{"formula": "monoclinic HfO2", "case": "Hf-site Pb (Pb_{Hf}), charge +1, spin 1/2, about C1 symmetry, nucleus: Hf with 7 O at 2.04 to 2.21 Å, 2.14 Å from the atom with the most spin", "xc": "r2SCAN on HSE06 geometries", "local spin population from Voronoi analysis [electrons]": -0.014}
{"formula": "3C-SiC", "sg": "F-43m, #216", "case": "C-site B complexed with Si-site B (B_{C}–B_{Si}), 3C polytype, charge +1, spin 1/2, about Cs symmetry, nucleus: Si with 3 C at 1.85 to 1.88 Å and 1 B at 1.99 Å, 1.99 Å from the atom with the most spin, mean of 2 alike", "xc": "hybrid DFT (HSE06)", "remark": "probably depends on the cell's size", "local spin population from Voronoi analysis [electrons]": 0.055, "p-orbital spin population in the atom's PAW sphere [electrons]": 0.033, "integrated d spin density inside the atomic PAW sphere [electrons]": 0.012}